Formula & Case & Method & Remark & Radial distance R of the 4 nearest N atoms from Au [Å] & Au–N bond-stretching stiffness for each of the 4 N atoms closest to Au [eV/Å²] \\
\hline
GaN (gallium mononitride) & gold atom occupying a gallium lattice site (AuGa), q = +1, 3 unpaired spins & hybrid DFT (HSE06) & from a small supercell, whose images affect the defect strongly & 2.12 & 4.5 \\